Calculated properties

- reduced-density amorphous InGaZnO4 (ρ = 5.53 g cm⁻³), Ga atom (bonded to 5 O; 3.26 Å from the defect) at an O vacancy (charge +2; the missing O was bonded to 3 In and 1 Ga; nearest metals Ga at 2.1 Å, In at 2.3 Å, In at 2.6 Å, In at 2.6 Å and Ga at 3.3 Å): HSE06 on r2SCAN geometries (remark: such values missed their lab check; a learned potential made the glass; includes a lasting rearrangement of the glass; the sign means little, as η is near 1) quadrupole coupling C_Q of ⁷¹Ga 11.3 MHz